Simulation summary

With transition-state theory on r²SCAN+rVV10, we obtain for one triplet O2 molecule in amorphous GeO2 (at one cell's bottleneck, in a ring of 11 Ge and 11 O atoms, centred 1.84 Å from the nearest atom of the undisturbed glass, closest contact O to O 2.43 Å) (remark: not checked against measurements; a learned potential made the glass; the search can miss sites where the gas takes an electron or reacts; the barrier is only a lower bound for its path; uncertain by an order of magnitude or more; a real film may be far more permeable) a log10 P at 25 °C for that cell (dilute-gas permeability P in mol/(m·s·Pa)) of -32.3, a log10 P at 200 °C for that cell (dilute-gas permeability P in mol/(m·s·Pa)) of -25.9 and a log10 P at 400 °C for that cell (dilute-gas permeability P in mol/(m·s·Pa)) of -22.5.
With r²SCAN+rVV10, we obtain for P-3m1 HfS$_{2}$ doped with 3.1×10^20 cm^-3 Ta on Hf sites (2.08% substitution) (bulk layered, periodic doping with neutral dopants, undoped r2SCAN+rVV10 lattice constants kept, -3m site) (remark: not checked against measurements) a mean nearest-neighbour distance of tantalum of 2.483 Å, a displacement of the Ta atom from its ideal lattice site of 0.00 Å, a total magnetization per dopant atom of 0.81 μB and an average first-shell distance around the replaced atom in the undoped lattice of 2.539 Å.
With r²SCAN ΔSCF on r²SCAN+rVV10 geometries, we obtain for an F atom (bonded to Si; one of 2 alike) of intact adsorbed SiF2 on α-SiO$_{2}$(0001) (quartz) with 9.7 geminal Si–OH groups per nm² (coverage 0.70 × 10¹⁴ cm⁻²) (remark: not checked against measurements) a F 1s binding energy shift relative to F bonded to Si in gas-phase SiF$_{2}$ of -1.93 eV, an initial-state contribution to the F 1s core-level shift relative to F bonded to Si in gas-phase SiF$_{2}$ of -0.86 eV and a final-state contribution to the F 1s core-level shift relative to F bonded to Si in gas-phase SiF$_{2}$ of -1.07 eV.
Calculations on Cu diffusion in bulk fcc Rh with r²SCAN (remark: this method missed its lab check) yield an energy of Cu in the substitutional position above its ground-state configuration there of 0.00 eV and a relative energy of the substitutional Cu–vacancy pair on Rh sites, referenced to the most stable Cu state there of 1.79 eV.
With r²SCAN on HSE06 geometries, we obtain for the ($\mathrm{Cl_{C}}$–$\mathrm{N_{C}}$) defect complex in 4H-silicon carbide [P6$_{3}$mc] (4H polytype, charge +1, spin 1/2, on the hexagonal site of C and the hexagonal site of C, about C1 symmetry, nucleus: C with 4 Si at 1.87 to 1.89 Å, 4.36 Å from the atom with the most spin) (remark: in a test radical the isotropic part was over 25% off the all-electron value) a ¹³C isotropic hyperfine parameter a$_{iso}$ of 21.1 MHz and an axial component b of the carbon-13 hyperfine tensor (A∥ = a + 2b) of 1.20 MHz.
With HISS, we obtain for a three-Si-backbonded C dangling bond plus SH near the interface between SiO$_{2}$ and the polar faces of 4H-SiC (1.0 Å deep in 4H-SiC, interface 2, C-face (000$\bar{1}$) 4H-SiC/SiO$_{2}$) (remark: one site in one model; a lower structure may be missing; a nearby site is lower; a lower state of another sort isn't counted; its depth differs with its charge; the same calculation in HSE06 missed its lab check) a +1/0 CTL referenced to the 4H-SiC VBM of 0.39 eV.
Calculations on an O atom (neighbours Zn at 1.92 Å (which has 4 O), Zn at 1.96 Å (4 O), In at 2.05 Å (5 O), In at 2.40 Å (6 O)) in amorphous indium-zinc oxide (1:2 In:Zn) (undefected host, quenched structure no. 7, broadening width 1 eV, energies corrected to reproduce the experimental peak in ZnO) with r²SCAN with half a core hole (remark: such values missed their lab check; a learned potential made the glass) yield an onset energy of the oxygen K-edge NEXAFS spectrum at the 0.25 Mb level of 531.49 eV, a centre of gravity of the oxygen K-edge X-ray absorption spectrum over 528–548 eV of 539.09 eV, an O K-edge XANES peak energy (peak 1 of 3) of 534.2 eV, a photon energy of O K-edge absorption peak 2 of 3 of 537.2 eV and a hν at O K-edge XAS peak 3 of 3 of 545.9 eV.
With r²SCAN, we obtain for a Ga atom (bonded to 5 O; 2.72 Å from the defect) at interstitial H (charge +1; as a hydroxyl; nearest metals In at 2.5 Å, In at 2.5 Å, In at 2.7 Å, Ga at 2.7 Å and Ga at 2.7 Å) in amorphous indium-gallium oxide (1:2 In:Ga) (remark: not checked against measurements; a learned potential made the glass; without the cell's charged background, about 0.2 eV higher per unit of positive charge; with the core hole its sign may differ) an initial-state ΔBE(Ga 1s) vs. the Ga mean in the defect-free film of -0.05 eV and an initial-state Ga 1s core-level shift (CLS) from the same atom's binding energy in the pristine structure of 0.27 eV.